## Cd2MgZn3S2Se4 (space group P1)
PET-MAD-S 1.6+D3(BJ) (machine-learned potential) results
formation energy from the elements: -1.0 eV/atom

## Ti3MoSi2 (space group Fmm2)
MACE-MPA-0 (machine-learned potential) results
bulk modulus K: 187 GPa

## GaInNAs (space group Pmn21)
r²SCAN results
electronic density of states near the Fermi level (within about 0.4 eV): 0.021 states/eV per atom
maximum zone-centre vibrational frequency of the computational cell: 574.6 cm-1

## ordered ZnSe0.5Te0.5 (space group P3m1)
PET-MAD-S 1.6 (machine-learned potential) results
elastic stiffness c44: 22.64 GPa
ν_H: 0.286
polycrystalline longitudinal elastic wave velocity v_l: 4.021 km s⁻¹
speed of sound (shear waves, polycrystal): 2.202 km s⁻¹
Debye temperature from elastic wave velocities: 248.0 K